Simulation summary

At the hybrid DFT (HSE06) level, the Zr$_3$Au$_3$Cu$_2$ (10$\bar{1}$0) surface [P$\bar{6}$2m] (5.9 Å film) shows a density of states within about 0.2 eV of the Fermi level of 0.885 states/eV per atom.